When AcAuTl in F-43m, no. 216 is calculated with r2SCAN, the enthalpy of formation is -0.63 eV atom⁻¹.

When the H–Si–O–Si–Br dimer structure under +2% strain is calculated with VASP (PBE, initial state), the Si 2p core-level shift of the right atom is 1.00 eV.

We ran our DFT code (r2SCAN) on Cu2O with Li impurities at 10^18.5 cm⁻³, grown at 690 °C under conditions corresponding to 1 on a scale from anion-poor (0) to anion-rich (1) and found that its log10 of the compensating charge concentration in cm⁻³ is 14.62.

When CdTe with Na impurities at 10^17 cm⁻³, grown at 700 °C under conditions corresponding to 0.1 on a scale from anion-poor (0) to anion-rich (1) is calculated with VASP (PBEsol), the log₁₀(p/cm⁻³) is 14.61, the log10 of the compensating charge concentration in cm⁻³ is 17 and the supersaturation Δμ is -0.642 eV.

We ran PBEsol on V3AsN in Cmcm, no. 63 (compare: mixture) and found that its GGA-PBEsol bandgap Eg is 0.00 eV. Measurements on it find a band gap of 0 eV (filled Re3B type, a metal, no gap).

When Th2N2Te in I4/mmm is calculated with HSE06, the calculated band gap is 2.37 eV.

We ran r2SCAN+rVV10, against HSE06's band edges on Se_Br in CuBeBr3 in C222, no. 21 and found that its acceptor CTL w.r.t. VBM is 1.64 eV and its depth of the defect's deepest level from the nearer band edge is 1.64 eV.

We ran r2SCAN on ilmenite CdTiO3 in R-3, no. 148 and found that its net magnetization is 0.00 μB per atom.